α-quartz SiO2 in P3221, No. 154, vacancy–F defect pair (V_O–F_O), spin state with total moment 0 μB for defect charge +3 and 1 μB for defect charge +2, metastable form of the defect at charge +3 by DD-r²SCAN (remark: one charge is never the lowest (negative U); the pair isn't bound at some charges; an unsure charge correction) => trap level Et − Ev (2+/3+) 2.54 eV, trap depth Ec − Et (2+/3+) 8.04 eV
monoclinic HfO2 in P21/c, Sn on Hf's site next to interstitial H, net spin 1 μB at charge -2 and 0 μB at charge -3 by DD-r²SCAN (remark: one charge is never the lowest (negative U); the pair isn't bound at some charges) => offset ΔQ of the potential energy curve minima for charge states -2 and -3 3.24 amu^½ Å, maximum ionic displacement between the -2 and -3 charge states 0.44 Å